{"formula": "HfSnGe3SiN8", "sg": "Pm", "xc": "DFT (PBE)", "mean distance from Sn to its 4 nearest neighbours [Å]": 2.040, "mean distance from Hf to its 4 nearest neighbours [Å]": 2.008}
{"formula": "Si5C3Sn2", "sg": "Cm", "xc": "DFT (PBE)", "mean distance from Sn to its 4 nearest neighbours [Å]": 2.911}
{"formula": "Sn3Si2Ge11", "sg": "Pm", "xc": "DFT (r2SCAN)", "mean distance from Sn to its 4 nearest neighbours [Å]": 2.618, "mean distance from Si to its 4 nearest neighbours [Å]": 2.497}
{"formula": "SnGe2Si5", "sg": "Amm2", "xc": "DFT (r2SCAN)", "mean distance from Sn to its 4 nearest neighbours [Å]": 2.538}